{"compound": "800 °C-grown Ge with 10^20.6/cm³ Ga doping", "method": "VASP (PBEsol)", "log10 of the holes per cm³": 20.60, "log10 of the solubility per cm³": 20.90}
{"compound": "NaW2P3", "space_group": "P63/mmc", "system": "(0001) surface", "method": "DFT (PBE)", "surface energy [J/m²]": 0.68}
{"compound": "Σ5(210) boundary in aluminum decorated with calcium and zinc", "method": "DFT (PBE)", "boundary energy [J/m²]": -0.253, "work of separation [J/m²]": 1.53, "segregation energy [eV per solute]": -0.900, "segregation energy of the least bound solute [eV]": -0.480}
{"compound": "monoclinic SbO5P", "space_group": "#15", "method": "hybrid DFT (HSE06)", "calculated least direct gap [eV]": 4.84}
{"compound": "marcasite-type RuAs2", "space_group": "Pnnm", "system": "(101) surface", "method": "r2SCAN+rVV10", "work function [eV]": 4.91}
{"compound": "(211)-oriented CsCl-type RhYb surface", "method": "r2SCAN+rVV10", "surface energy [J/m²]": 1.76}
{"compound": "monoclinic molybdenum sesquisulfide", "space_group": "#11", "method": "DFT (r2SCAN)", "calculated band gap [eV]": 0.00}
{"compound": "Rh2P", "space_group": "Fm-3m", "system": "(331) surface", "method": "r2SCAN+rVV10", "work function [eV]": 4.75}
{"compound": "MgZn5N4", "space_group": "Pmmn", "method": "DFT (r2SCAN)", "volume [Å³ per atom]": 11.7}
{"compound": "tetragonal BiSrNa", "space_group": "#129", "method": "DFT (r2SCAN)", "density [g/cm³]": 5.21, "energy above competing phases [meV/atom]": 24, "cohesive energy [eV/atom]": 2.61}
{"compound": "monoclinic Pt2Ca5", "space_group": "#15", "method": "DFT (r2SCAN)", "calculated band gap [eV]": 0.00}
{"compound": "orthorhombic Sn3Ir3La2Sr", "space_group": "#38", "method": "DFT (PBE)", "volume [Å³ per atom]": 23.5}
{"compound": "tetragonal strontium hydride fluoride", "space_group": "#131", "method": "hybrid DFT (HSE06)", "calculated least direct gap [eV]": 4.89}
{"compound": "MgPtAu", "space_group": "Cmmm", "system": "(511) surface", "method": "DFT (r2SCAN)", "surface energy [J/m²]": 1.33}
{"compound": "trigonal ordered K0.5Na0.5ZnP", "space_group": "#164", "method": "hybrid DFT (HSE06)", "calculated least direct gap [eV]": 1.91}
{"compound": "HfN/HfO2 (2.2 nm)/SiO2 (0.7 nm) with 3 C in the oxygen plane", "method": "PBEsol interface line-up with HSE06 oxide band edges", "effective work function [eV]": 4.44}